## Te + Hf system (two neutral atoms in free space), lowest potential curve found, separated-atom asymptote set to zero
scalar-relativistic Hartree-Fock results
remark: not checked against measurements
two-body interaction energy at 0.9 Å separation: 457.8 eV
two-body interaction energy at 1 Å separation: 295.5 eV

## monolayer MoS2, with one top S in 16 missing, etch step CHF3(g) → CHF2 (on 1 S) + F (on 2 Mo) (CHF3 breaking its C-F bond), 1.40 nm² cell
r²SCAN+rVV10 results
remark: not checked against measurements
adsorption energy of the unreacted molecule (negative = exothermic): -0.23 eV
reaction energy relative to the separated reactants: 0.91 eV